{"formula": "SrYNO", "sg": "P4/mmm", "case": "fixed CaYNO cell", "xc": "WC", "density of states within about 0.2 eV of the Fermi level [states/eV per atom]": 0.008}
{"formula": "InAsSnS", "sg": "R3m", "xc": "PET-OMat-S (machine-learned potential)", "elastic constant C44 [GPa]": 19.57, "Poisson's ratio (Hill average)": 0.290, "longitudinal speed of sound in a polycrystal [km/s]": 3.121, "transverse speed of sound in a polycrystal [km/s]": 1.698, "elastic Debye temperature [K]": 184.2}
{"formula": "MgNi₂Ga", "sg": "P4/mmm", "xc": "SevenNet-l3i5 (machine-learned potential)", "elastic constant C44 [GPa]": 64.18, "Poisson's ratio (Hill average)": 0.343}
{"formula": "Rh₂Al₃", "sg": "I4/mmm", "xc": "TM", "density of states within about 0.2 eV of the Fermi level [states/eV per atom]": 0.568}
{"formula": "InGeSbS", "sg": "P3m1", "xc": "CAM-B3LYP", "calculated band gap [eV]": 3.02}
{"formula": "In₂B₂P₃Sb", "sg": "R3m", "xc": "TM", "density of states within about 0.2 eV of the Fermi level [states/eV per atom]": 0.036}
{"formula": "Mg₂ZrCu", "sg": "I4/mmm", "xc": "DFT (PBEsol)", "remark": "without LO-TO splitting", "highest zone-center phonon frequency [cm-1]": 266}
{"formula": "KRbLaSbSe₄", "sg": "P2/m", "xc": "PET-OMat-S (machine-learned potential)", "shear modulus (Hill average) [GPa]": 17.77, "Young's modulus (Hill average) [GPa]": 44.91, "Poisson's ratio (Hill average)": 0.263, "longitudinal speed of sound in a polycrystal [km/s]": 3.520, "transverse speed of sound in a polycrystal [km/s]": 1.995, "elastic Debye temperature [K]": 206.8}
{"formula": "Ti₃Fe₃Ir₃InGa₂", "sg": "Imm2", "xc": "DFT (PBEsol)", "longitudinal speed of sound in a polycrystal [km/s]": 5.627, "transverse speed of sound in a polycrystal [km/s]": 3.025, "elastic Debye temperature [K]": 422.1}
{"formula": "FeAs2O", "sg": "Pmc21", "case": "-1.2% uniaxial strain along [100]", "xc": "SOGGA", "net magnetic moment [μB/atom]": 0.00}
{"formula": "HfTa₂WO₁₀", "sg": "P4", "case": "fixed HfV₂WO₁₀ cell", "xc": "r2SCAN0", "calculated smallest direct gap [eV]": 4.468}
{"formula": "Mg3Ag2In", "sg": "P4/mmm", "xc": "r2SCAN+SOC", "formation energy [eV/atom]": -0.18}